single Pd adatom on suspended graphene with a 555-777 divacancy (3 pentagons, 3 heptagons) by rev-vdW-DF2 on r2SCAN+rVV10 geometries (remark: not checked against measurements) → through-sheet diffusion barrier from where the atom lands 4.77 eV
isolated Pd atom on a suspended pristine 1H-TaS2 monolayer by rev-vdW-DF2 (remark: not checked against measurements) → through-sheet diffusion barrier from where the atom lands 3.20 eV
one Sn atom on suspended graphene with a H-saturated double vacancy, each of its 4 edge atoms bearing one H by rev-vdW-DF2 on r2SCAN+rVV10 geometries (remark: not checked against measurements) → through-sheet diffusion barrier from where the atom lands 2.82 eV
one Mo atom on suspended graphene with a H-saturated double vacancy, each of its 4 edge atoms bearing one H by r2SCAN+rVV10 (remark: not checked against measurements; a trap on the path costs more to leave) → through-sheet diffusion barrier from where the atom lands 2.26 eV